Simulation summary

Crystal; Symmetry; Functional; Mean plasma frequency [eV]
Ag3Zn5Al3; P3m1; r2SCAN, from the Fermi surface; 6.13
ReB2-type WB2; P6_3/mmc; r2SCAN, from the Fermi surface; 3.50
Sc4Se3S2; C2/m; r2SCAN+rVV10, from the Fermi surface; 3.25
Ca2YNi; Cmcm; r2SCAN, from the Fermi surface; 2.82
TiAl3; I4/mmm; r2SCAN, from the Fermi surface; 3.34
Ac3Sb2S2; I213; r2SCAN, from the Fermi surface; 2.18
NaBa2SrTi2Ta2O12; P-4m2; r2SCAN, from the Fermi surface; 2.54
CuTa4Te4; Pbam; r2SCAN, from the Fermi surface; 2.03